First-principles data

At the HSE level, B$_{2}$O$_{6}$RbSb (No. 31) shows a formation energy of -2.07 eV per atom.
According to r²SCAN, CuKO (No. 139) has a formation energy of -1.10 eV per atom.